hybrid DFT (HSE06) predicts that In7P3As3Sb (Imm2, #44) (+3.38% shear deformation between [100] and [001]) has a calculated smallest direct gap of 0.474 eV.
hybrid DFT (HSE06) predicts that Ca2Sr2Sb2Te (I4/mmm, #139) has a calculated smallest direct gap of 1.028 eV and a hole mass (harmonic mean over directions) of 0.280 m_e.